compound & system & theory & remark & result \\
\hline
the first transition state in the aqueous cleavage of the Si-N bond of Si(NH2)(OH)2-NHSiH3 (a cluster model of silicon nitride) by OH⁻ with N(CH3)4⁺ & 3 further explicit waters, etchant at 1 mol/L, its parts already together, associative path; at this point: Si-O forms and H transfer & ωB97M-V/SMD//B3LYP-D4 & - & Wiberg bond order between the central Si and the leaving N 0.75; IAO-derived charge of the silicon center 1.82 e; leaving N atom charge (IAO) -1.19 e; Wiberg bond order of the Si–O bond being formed 0.15 \\
IM2 in NH$_{3}$-assisted H2O cleavage of the Si–N bond of the SiCN model cluster Si(CH$_{3}$)(NH$_{2}$)$_{2}$–NHSiH$_{3}$ in water & 3 further explicit waters, etchant at 1 mol/L, associative path; at this point: adduct & ωB97M-V/SMD//B3LYP-D4 & - & Wiberg bond order between the central Si and the leaving N 0.75; IAO-derived charge of the silicon center 1.66 e; leaving N atom charge (IAO) -1.17 e; Wiberg bond index (WBI) for the new Si-O bond 0.55 \\
third intermediate in the aqueous cleavage of the Si-N bond of SiF2-NH in the ring SiF2NH(SiH2NH) (a cluster model of silicon nitride) by HF2⁻ & 3 further explicit waters, etchant at 1 mol/L, associative path; at this point: adduct & ωB97M-V/SMD//B3LYP-D4 & - & Wiberg bond order between the central Si and the leaving N 0.40; IAO-derived charge of the silicon center 1.96 e; leaving N atom charge (IAO) -0.98 e \\
first intermediate formed when OH⁻ cleaves the Si-N bond of Si(OH)$_{3}$-NHSiH$_{3}$ (a silicon nitride model cluster) in water & 4 further explicit waters, etchant at 1 mol/L, associative path; at this point: adduct & ωB97M-V/SMD//B3LYP-D4 & - & Wiberg bond order between the central Si and the leaving N 0.69; IAO-derived charge of the silicon center 1.81 e; leaving N atom charge (IAO) -1.17 e \\
TS4 of Si-N bond breaking in Si(NH$_{2}$)$_{3}$-NHSiH$_{3}$ (SiN_x cluster model) by H2O with H$_{3}$PO$_{4}$ assistance in water & 3 further explicit waters, etchant at 1 mol/L, associative path; at this point: H transfer & ωB97M-V/SMD//B3LYP-D4 & - & Wiberg bond order between the central Si and the leaving N 0.45; leaving N atom charge (IAO) -0.93 e \\
third transition state in the aqueous cleavage of the Si-N bond of Si(SiH3)3-NHSiH3 (a cluster model of silicon-rich nitride) by F⁻ & 3 further explicit waters, etchant at 1 mol/L, associative path; at this point: Si-N breaks & ωB97M-V/SMD//B3LYP-D4 & the vibrations don't confirm a saddle & Wiberg bond order between the central Si and the leaving N 0.15; IAO-derived charge of the silicon center 0.52 e; leaving N atom charge (IAO) -1.01 e \\
sixth intermediate in the aqueous cleavage of the Si-N bond of Si(NH2)2(OH)-N(SiH3)2 (a cluster model of silicon nitride) by HF with H3PO4 & 3 further explicit waters, etchant at 1 mol/L, its parts already together, associative path; at this point: adduct & ωB97M-V/SMD//B3LYP-D4 & - & Wiberg bond order between the central Si and the leaving N 0.43; IAO-derived charge of the silicon center 1.80 e; leaving N atom charge (IAO) -1.09 e; Wiberg bond index (WBI) for the new Si-F bond 0.49 \\
first intermediate of silicon nitride wet etching by H$_{3}$PO$_{4}$ with H$_{3}$O⁺, modelled as aqueous cleavage of the Si-N bond of the cluster Si(NHSiH$_{3}$)F$_{2}$-NHSiH$_{3}$ & 3 further explicit waters, etchant at 1 mol/L, its parts already together, associative path; at this point: adduct & ωB97M-V/SMD//B3LYP-D4 & - & Wiberg bond order between the central Si and the leaving N 0.85; IAO-derived charge of the silicon center 1.90 e; leaving N atom charge (IAO) -1.18 e; Wiberg bond index (WBI) for the new Si-O bond 0.63 \\
TS3 (Si–N hydrolysis assisted by NH$_{3}$, Si nitride model cluster Si(NHSiH$_{3}$)F$_{2}$-NHSiH$_{3}$, aqueous phase) & 3 further explicit waters, etchant at 1 mol/L, associative path; at this point: H transfer & ωB97M-V/SMD//B3LYP-D4 & - & Wiberg bond order between the central Si and the leaving N 0.39; IAO-derived charge of the silicon center 1.87 e; leaving N atom charge (IAO) -0.95 e \\
TS3 for Si–N cleavage in SiF$_{3}$-NHSi(NH$_{2}$)$_{3}$ (Si3N4 cluster model) by OH⁻ in water & 3 further explicit waters, etchant at 1 mol/L, associative path; at this point: H transfer & ωB97M-V/SMD//B3LYP-D4 & - & Wiberg bond order between the central Si and the leaving N 0.40; IAO-derived charge of the silicon center 1.97 e; leaving N atom charge (IAO) -0.96 e \\